Simulation summary

Task: estimate the r2SCAN+D3(BJ) result for Fr2Ga2Sb2O [C2/m].
Answer: hole mass (harmonic mean over directions) 1.272 m_e

Q: What does GGA-PBEsol give for O6 Pd1 Sr2 Te1 [No. 12]?
A: The hole mass (harmonic mean over directions) is 3.068 m_e, the shear modulus (Hill average) is 42.22 GPa, the Young's modulus (Hill average) is 113.2 GPa, the Poisson's ratio (Hill average) is 0.340 and the longitudinal speed of sound in a polycrystal is 5.333 km/s.

Q: What does GGA-PBEsol give for SrCa2Mg6Sb6 [P-31m]?
A: The hole mass (harmonic mean over directions) is 0.212 m_e, the shear modulus (Hill average) is 27.16 GPa, the Young's modulus (Hill average) is 67.05 GPa, the highest zone-centre vibration of the computed cell is 253.3 cm⁻¹, the energy of mixing from CaMg2Sb2 and SrMg2Sb2 in the P-3m1 structure is 3.598 meV/atom and the Poisson's ratio (Hill average) is 0.234.

Task: estimate the r²SCAN result for LaAuO3 [Ama2].
Answer: hole mass (harmonic mean over directions) 1.683 m_e

Task: estimate the r²SCAN result for O3 Pt1 Sr1 [No. 63] (remark: doubtful).
Answer: hole mass (harmonic mean over directions) 1.929 m_e

Task: estimate the r²SCAN result for As1 Cs2 P3 Rb2 Zn4 [No. 8].
Answer: hole mass (harmonic mean over directions) 0.206 m_e, highest zone-centre vibration of the computed cell 332.2 cm⁻¹ and energy of mixing from RbCsZn2P2 and RbCsZn2As2 in the P-3m1 structure 2.734 meV/atom

Q: What does r²SCAN give for Rb2HfBrI5 [I4mm] (remark: doubtful)?
A: The hole mass (harmonic mean over directions) is 0.801 m_e.

Q: What does WC give for GaSbO4 [F-43m] (remark: doubtful)?
A: The hole mass (harmonic mean over directions) is 2.225 m_e.

Q: What does LDA give for Li1 P1 Sn1 [No. 156] (remark: doubtful: the gap is so narrow that the bands may be inverted)?
A: The hole mass (harmonic mean over directions) is 0.419 m_e.

Q: What does GGA-PBEsol give for Cd1 Mg1 Te3 Zn1 [No. 1]?
A: The hole mass (harmonic mean over directions) is 0.244 m_e, the shear modulus (Hill average) is 15.57 GPa, the Young's modulus (Hill average) is 41.56 GPa, the Poisson's ratio (Hill average) is 0.335 and the longitudinal speed of sound in a polycrystal is 3.505 km/s.

Q: What does r²SCAN give for As2 Mg4 O1 [No. 139] (remark: doubtful)?
A: The hole mass (harmonic mean over directions) is 0.385 m_e.

Task: estimate the TASK result for Au1 Br2 Cl1 Rb4 [No. 10] (remark: doubtful).
Answer: hole mass (harmonic mean over directions) 3.279 m_e

Q: What does LDA give for CsScCdCl6 [P312] (remark: doubtful)?
A: The hole mass (harmonic mean over directions) is 5.142 m_e.

Task: estimate the r2SCAN+D3(BJ)-ATM result for Na2 P2 Pd1 Pt1 S8 [No. 69].
Answer: hole mass (harmonic mean over directions) 1.433 m_e, highest zone-centre vibration of the computed cell 580.6 cm⁻¹ and energy of mixing from NaPdPS4 and NaPtPS4 in the I4/mcm structure -0.330 meV/atom

Q: What does GGA-PBEsol give for Ga4 In1 N5 [No. 119] (remark: doubtful)?
A: The hole mass (harmonic mean over directions) is 0.286 m_e.

Task: estimate the GGA-PBEsol result for MgZn4O5 [I4/m] (remark: doubtful).
Answer: hole mass (harmonic mean over directions) 0.952 m_e

Q: What does rev-vdW-DF2 give for Br3 Cl1 S4 Ti2 [No. 1]?
A: The hole mass (harmonic mean over directions) is 1.643 m_e.

Q: What does MS1 give for strontium aluminate [No. 11] (remark: doubtful)?
A: The hole mass (harmonic mean over directions) is 1.056 m_e.

Task: estimate the GGA-PBEsol result for Al3 As7 B2 Ga2 [No. 160] (remark: doubtful: the gap is so narrow that the bands may be inverted).
Answer: hole mass (harmonic mean over directions) 0.132 m_e

Q: What does r2SCAN+D3(BJ) give for Ag1 Br1 I2 Sr1 [No. 5]?
A: The hole mass (harmonic mean over directions) is 1.737 m_e.

Task: estimate the r²SCAN result for lithium aluminum selenide [No. 166].
Answer: hole mass (harmonic mean over directions) 0.512 m_e

Q: What does GGA-PBEsol give for BaCa2S3 [Immm]?
A: The hole mass (harmonic mean over directions) is 0.507 m_e, the shear modulus (Hill average) is 32.60 GPa, the Young's modulus (Hill average) is 81.52 GPa, the Poisson's ratio (Hill average) is 0.250 and the longitudinal speed of sound in a polycrystal is 5.373 km/s.

Task: estimate the GGA-PBEsol result for Al5 In1 P6 [No. 146].
Answer: hole mass (harmonic mean over directions) 0.400 m_e, shear modulus (Hill average) 41.70 GPa, Young's modulus (Hill average) 107.2 GPa, elastic constant C11 144.2 GPa and elastic constant C12 58.72 GPa

Q: What does GGA-PBEsol give for Ag2 Ca1 Cl6 Sn1 [No. 146] (remark: doubtful)?
A: The hole mass (harmonic mean over directions) is 1.389 m_e.

Task: estimate the r2SCAN+D3(BJ) result for Bi1 I2 Sb1 Te2 [No. 6].
Answer: hole mass (harmonic mean over directions) 0.746 m_e

Task: estimate the AK13 result for As1 Ca4 Cl1 Te2 [No. 139] (remark: doubtful).
Answer: hole mass (harmonic mean over directions) 1.151 m_e

Q: What does r2SCAN+D3(BJ) give for TiSe2Br2 [C2/m]?
A: The hole mass (harmonic mean over directions) is 1.971 m_e.

Task: estimate the r²SCAN result for Cd2 Cs2 Sn1 Te4 [No. 12].
Answer: hole mass (harmonic mean over directions) 0.843 m_e

Task: estimate the r²SCAN result for As4 Be1 Ge2 Mg1 [No. 82].
Answer: hole mass (harmonic mean over directions) 0.212 m_e

Task: estimate the r²SCAN result for In2 P1 Sb1 [No. 122].
Answer: hole mass (harmonic mean over directions) 0.080 m_e and highest zone-centre vibration of the computed cell 308.6 cm⁻¹

Q: What does GGA-PBEsol give for Hg1 O4 Rh2 [No. 227]?
A: The hole mass (harmonic mean over directions) is 2.954 m_e, the shear modulus (Hill average) is 36.29 GPa, the Young's modulus (Hill average) is 101.9 GPa, the elastic constant C11 is 212.8 GPa and the elastic constant C12 is 157.1 GPa.

Q: What does HSE give for Ca1 F6 Mg1 Rb2 [No. 225] (remark: doubtful)?
A: The hole mass (harmonic mean over directions) is 3.458 m_e.